First-principles data

Crystal & Space group & Functional & Result \\
\hline
VRuPd & Cmc21 & r2SCAN & V 3d contribution to N(E_F) in states per eV per V atom 0.81; Ru 4d contribution to N(E_F) in states per eV per Ru atom 0.52; Pd 4d contribution to N(E_F) in states per eV per Pd atom 0.38 \\
ThCr2Si2-type PrNi2As2 & - & r2SCAN & Re(ε) at 633 nm -2.6; imaginary permittivity ε″ at 633 nm 13 \\
CsHgSiTe3 & C2/m & r2SCAN+rVV10 & number of electrons in occupied 5p states per Cs atom 6.0; normalized first moment of the occupied Cs 5p projected density of states about the VBM -8.42 eV; number of electrons in occupied 5d states per Hg atom 9.9; normalized first moment of the occupied Hg 5d projected density of states about the VBM -6.96 eV; number of electrons in occupied 3p states per Si atom 2.6; number of electrons in occupied 5s states per Te atom 1.8 \\
Sr3YbRhO6 & R-3c & r2SCAN & electron m* (∥ c) 18 m_e \\
AuIn & P63/mmc & r2SCAN & reflectivity for light of wavelength 450 nm 77 %; reflectivity for light of wavelength 550 nm 76 %; reflectivity for light of wavelength 633 nm 78 %; reflectivity for light of wavelength 650 nm 77 % \\
beta-Tl & - & r2SCAN & Im ε_inter at ħω = 0.5 eV 21; Im ε_inter at ħω = 0.75 eV 22; Im ε_inter at ħω = 1 eV 20; Im ε_inter at ħω = 1.25 eV 19; Im ε_inter at ħω = 1.5 eV 18; Im ε_inter at ħω = 2 eV 17 \\
CaLaAu2 & P21/m & r2SCAN & ΔH_f -0.88 eV per atom \\
NaTl3Fe2Cl8 & C2 & r2SCAN+U+rVV10 & largest spin magnetic moment in an atom-centered sphere 3.48 μB; total energy of the lowest non-AM ordering minus that of the lowest AM ordering -0.4 meV per magnetic atom \\
Zn2GaSbO6 & R3 & r2SCAN & elastic stiffness C15 10.5 GPa \\
VAgZn2 & P4/mmm & r2SCAN & total magnetic moment per atom 0.00 μB per atom \\
Sc3ZnC & Imma & r2SCAN & reflectivity for light of wavelength 450 nm 49 %; reflectivity for light of wavelength 550 nm 47 %; reflectivity for light of wavelength 633 nm 41 %; reflectivity for light of wavelength 650 nm 41 % \\
CsHfPS5 & P-1 & r2SCAN+rVV10 & calculated smallest valence-to-conduction band separation at the same k-point 2.44 eV; calculated E_g^SOC 2.32 eV \\
MoPd4Pt4 & I4/mmm & r2SCAN & bare Drude plasma energy 4.52 eV; smallest eigenvalue of the unscreened plasma frequency tensor 4.23 eV; −ε′/ε″ (633 nm) 0.59; solar absorptance at zero transmittance 26 %; luminous transmittance T_lum for a 10 nm thin film 11 %; spectral extent of optical hyperbolicity 0.00 eV \\
NaInAs & C2/m & r2SCAN+rVV10 & ΔH_f -0.47 eV per atom \\
Ir(SH)S & R3m & r2SCAN+rVV10 & cohesive energy including spin-orbit coupling 4.17 eV per atom \\
MnTi2NbO8 & Cmmm & r2SCAN+U & Pugh's ductility index (B/G) 2.22; v_l 8.36 km s⁻¹; shear wave velocity 4.43 km s⁻¹; average sound velocity 4.95 km s⁻¹; Debye temperature 666 K; κ_ph,min 2.0 W/m-K \\
RbTl2InCl6 & R-3 & r2SCAN+rVV10 & EFG tensor eigenvalue V_zz for Rb 4.29 ×10²¹ V/m²; EFG asymmetry parameter η at the Rb site 0.00; abs(C_Q) for Rb 13.9 MHz; highest zero-field quadrupole resonance frequency of the Rb nuclei 6.93 MHz; EFG tensor eigenvalue V_zz for Tl 1.30 ×10²¹ V/m²; EFG asymmetry parameter η at the Tl site 0.00 \\
Li2MnSiO4 & Pnma & r2SCAN+U & formation energy relative to the convex hull 0.0 meV/atom; ρ_calc 3.16 g/cc \\
BaAcPd2P2 & P-3m1 & r2SCAN & Re(ε) at 633 nm 7.2; imaginary permittivity ε″ at 633 nm 12 \\
Ti2Te3 & C2/m & r2SCAN & Ti 3d contribution to N(E_F) in states per eV per Ti atom 0.92; Te 5s contribution to N(E_F) in states per eV per Te atom 0.013; Te 5p contribution to N(E_F) in states per eV per Te atom 0.15 \\
C14H17NO2S3 & P-1 & r2SCAN+rVV10 & Bader partial charge averaged over C sites -0.01 e; Bader partial charge averaged over H sites 0.04 e; Bader partial charge averaged over O sites -1.37 e; Bader partial charge averaged over N sites -1.27 e; Bader partial charge averaged over S sites 1.13 e \\
CePd2Al & Pnma & r2SCAN & number of electrons in occupied 5d states per Ce atom 2.1; normalized first moment of the occupied Ce 5d projected density of states about E_F -2.57 eV; number of electrons in occupied 4f states per Ce atom 1.2; normalized first moment of the occupied Ce 4f projected density of states about E_F -0.33 eV; number of electrons in occupied 4d states per Pd atom 9.3; normalized first moment of the occupied Pd 4d projected density of states about E_F -3.43 eV \\
FeRh2Ir5 & I4/mmm & r2SCAN & average Bader volume per Fe atom 9.0 Å³; average Bader volume per Rh atom 13.0 Å³; average Bader volume per Ir atom 15.2 Å³ \\
CeAc2CoO6 & P21/c & r2SCAN+U & hole eff. mass (b direction) 1.2 m_e; m_h* (∥ a) 2.1 m_e; hole effective mass m_h* normal to the (001) plane 4.2 m_e \\
YScNi2Zn & Imm2 & r2SCAN & elastic stiffness C11 165 GPa; elastic stiffness C12 85.1 GPa; elastic stiffness C13 76.4 GPa; elastic stiffness C22 160 GPa; elastic stiffness C23 63.9 GPa; elastic stiffness C33 156 GPa \\
NaEuTl2 & Fm-3m & r2SCAN & g(E_F) 0.56 per eV per atom \\
NaBiRhO4 & Imma & r2SCAN & V/N 14.2 Å³ per atom \\
Mg10AuBi4 & I4/m & r2SCAN+rVV10 & ratio of absorption cross-section to particle volume for a small sphere suspended in water at wavelengths of 400 to 700 nm 12 μm²/μm³; ratio of absorption cross-section to particle volume for a small sphere suspended in water at wavelengths of 700 to 1350 nm 2.9 μm²/μm³ \\
Mg5NiAu4 & P4/mmm & r2SCAN & ratio of absorption cross-section to particle volume for a small sphere suspended in water at wavelengths of 400 to 700 nm 11 μm²/μm³; ratio of absorption cross-section to particle volume for a small sphere suspended in water at wavelengths of 700 to 1350 nm 2.6 μm²/μm³ \\
Rh4Zn3Ge & R-3m & r2SCAN & g(E_F) 0.28 per eV per atom \\
YRuF6 & R-3 & r2SCAN & saturation magnetization 0.095 T \\
skutterudite Co2Ge3S3 & - & r2SCAN & number of electrons in occupied 3d states per Co atom 7.9; normalized first moment of the occupied Co 3d projected density of states about the VBM -2.06 eV; number of electrons in occupied 4s states per Ge atom 1.6; normalized first moment of the occupied Ge 4s projected density of states about the VBM -8.36 eV; number of electrons in occupied 4p states per Ge atom 2.4; number of electrons in occupied 3p states per S atom 4.4 \\